Computed values

We ran the study of a defect (r2SCAN, against HSE06's band edges) on the Co_{Cu} defect in Cu₃PSe₂S₂ in Pmn2₁ and found that its defect's formation energy in mid-gap, under the growth that favours it is 0.99 eV and its defect's formation energy in mid-gap on its cheapest site, under the growth that favours it is 0.99 eV.

When the Agᵢ defect in Cd₄Te₂SeS in I4̄2m is calculated with the study of a defect (r2SCAN+rVV10, against HSE06's band edges), the defect's formation energy in mid-gap, under the growth that favours it is 0.58 eV and the interstitial's formation energy in mid-gap, from its element is 0.58 eV.

When the Ga_{Hf} defect in PbHfS₃ in Pnma is calculated with the study of a defect (r2SCAN, against HSE06's band edges), the defect's formation energy in mid-gap, under the growth that favours it is 0.82 eV.

When the In_{Mg} defect in pyrite-type MgF₂ is calculated with the study of a defect (r2SCAN, against HSE06's band edges), the defect's formation energy in mid-gap, under the growth that favours it is -0.20 eV.

When interstitial Mn in SiP2O7 in P63/m is calculated with the study of a defect (r2SCAN, against HSE06's band edges), the defect's formation energy in mid-gap, under the growth that favours it is 3.51 eV and the interstitial's formation energy in mid-gap, from its element is 1.49 eV.

When the S_{Ru} defect in cubic RuO₄ is calculated with the study of a defect (r2SCAN+rVV10, against HSE06's band edges), the defect's formation energy in mid-gap, under the growth that favours it is 1.43 eV.

When the Clᵢ defect in In₆MoO₁₂ in R3̄ is calculated with the study of a defect (r2SCAN, against HSE06's band edges), the defect's formation energy in mid-gap, under the growth that favours it is 4.14 eV and the mid-gap cost of interstitial Cl from its element is 2.94 eV.

When the P_{S} defect in Ga₂SiS in I4̄2d is calculated with the study of a defect (r2SCAN, against HSE06's band edges), the defect's formation energy in mid-gap, under the growth that favours it is 0.12 eV.

When the N_{S} defect in Zn₈Se₇S in F4̄3m is calculated with the study of a defect (r2SCAN, against HSE06's band edges), the defect's formation energy in mid-gap, under the growth that favours it is 1.63 eV and the defect's formation energy in mid-gap on its cheapest site, under the growth that favours it is 1.63 eV.

We ran the study of a defect (r2SCAN+rVV10, against HSE06's band edges) on interstitial Ag in Hg2ZnSe3 in Cc and found that its defect's formation energy in mid-gap, under the growth that favours it is 0.41 eV and its interstitial's formation energy in mid-gap, from its element is 0.41 eV.

When interstitial Cu in Mg2SnGeN4 in Pmn21 is calculated with the study of a defect (r2SCAN, against HSE06's band edges), the defect's formation energy in mid-gap, under the growth that favours it is 2.72 eV and the interstitial's formation energy in mid-gap, from its element is 2.72 eV.

We ran the study of a defect (r2SCAN, against HSE06's band edges) on interstitial P in zinc-blende InSb in F-43m and found that its defect's formation energy in mid-gap, under the growth that favours it is 2.17 eV and its interstitial's formation energy in mid-gap, from its element is 1.91 eV.

When the N_{S} defect in Mg₂ZnS₃ in Cc is calculated with the study of a defect (r2SCAN, against HSE06's band edges), the defect's formation energy in mid-gap, under the growth that favours it is 1.77 eV.

We ran the study of a defect (r2SCAN, against HSE06's band edges) on the Ni_{Sb} defect in LaMo₂SbO₉ in C2/c and found that its defect's formation energy in mid-gap, under the growth that favours it is 1.78 eV.

We ran the study of a defect (r2SCAN+rVV10, against HSE06's band edges) on the In_{Cd} defect in MgCd₄Te₅ in P3m1 and found that its defect's formation energy in mid-gap, under the growth that favours it is 0.10 eV.

We ran the study of a defect (r2SCAN, against HSE06's band edges) on the Clᵢ defect in ilmenite-type ZnTiO₃ in R3̄ and found that its defect's formation energy in mid-gap, under the growth that favours it is 6.06 eV and its interstitial's formation energy in mid-gap, from its element is 4.86 eV.